First-principles data

Compound & Symmetry & System & Theory & Result \\
\hline
CaPS3 & No. 148 & two-dimensional crystal, 2L & HISS & calculated smallest direct gap 4.457 eV; directionally averaged hole effective mass (harmonic mean) 2.501 m_e \\
CaCu4In & No. 216 & Ti replacing Ca (Ti_Ca), 1 of 4 replaced & HISS & average DOS within approximately ±0.4 eV of the Fermi level 0.280 states/eV per atom \\